Calculated properties

r2SCAN+U gives Cr2O9P2Zn [Pnma, No. 62] an elastic constant C44 of 30.7 GPa, an elastic constant C55 of 49.9 GPa and an elastic constant C66 of 52.1 GPa.